Simulation summary

orthorhombic BaCaSi (Pnma, no. 62) / DFT (r2SCAN) / mean polar LO phonon energy 25 meV
tetragonal Sr2Zn3As2O2 (I4/mmm, no. 139) / DFT (r2SCAN) / mean polar LO phonon energy 31 meV
monoclinic Hg2AsCl2 (C2/m, no. 12) / r2SCAN+rVV10 and r2SCAN / mean polar LO phonon energy 15 meV
orthorhombic RbVO2(SO4) (P2_12_12_1, no. 19) / DFT (r2SCAN) / mean polar LO phonon energy 49 meV